Calculated properties

Calculations on a C atom (in a molecule with no bond to the surface; bonded to 3 H and C; one of 2 alike) of intact adsorbed 3-hexyne on amorphous HfO2 bearing 6.7 OH groups per square nanometer (0.84 nm⁻² coverage) with r²SCAN on r²SCAN+rVV10 geometries (remark: one small patch, and a learned potential made the glass) yield a C Bader charge (ground state) of 0.09 e, a net Bader charge of the core-ionized carbon atom, core-hole charge included of -1.09 e, a Bader electron gain ΔN of the adsorbate in response to core ionization (overestimates the transferred charge) of 0.08 and a difference between the highest and lowest initial-state C 1s shifts of like atoms of 0.28 eV.
Calculations on a C atom (in C2H7NOSb; bonded to 3 H and N; C-N 1.46 Å) of the adsorbed product of the step O-Sb(NMe2)2* + H2O → O-Sb(NMe2)(OH)* + HNMe2 (earlier: Sb(NMe2)3 binds at O-H and loses NMe2 as HNMe2) on α-cristobalite SiO2(101) with 4.9 single silanols per nm² (coverage 0.61 per nm²) with r²SCAN on r²SCAN+rVV10 geometries (remark: the product may have lower forms; less sure, as electrons probably drifted into a level that the hole pulls down) yield a net Bader charge of the core-ionized carbon atom, core-hole charge included of -0.77 e and a Bader electron gain ΔN of the adsorbate in response to core ionization (overestimates the transferred charge) of 0.10.
Calculations on a C atom (in a molecule with no bond to the surface; bonded to 3 H and Si; one of 3 alike) of intact adsorbed trimethyl(pyrrolidino)silane on hydroxylated (0001) surface of α-Al2O3 with a bridging OH density of 15.3 nm⁻² (0.73 nm⁻² coverage) with r²SCAN on r²SCAN+rVV10 geometries yield a C Bader charge (ground state) of -0.71 e, a net Bader charge of the core-ionized carbon atom, core-hole charge included of -1.42 e, a Bader electron gain ΔN of the adsorbate in response to core ionization (overestimates the transferred charge) of 0.06 and a difference between the highest and lowest initial-state C 1s shifts of like atoms of 0.14 eV.
With r²SCAN on r²SCAN+rVV10 geometries, we obtain for a C atom (in CHO2; bonded to H and 2 O) of reacted HCOOH (split into CHO2 (on Zn) and H (on O)) on pristine (10-10)-oriented slab of wurtzite-phase ZnO (0.75 nm⁻² coverage) (remark: other products may be lower) a C Bader charge (ground state) of 1.66 e.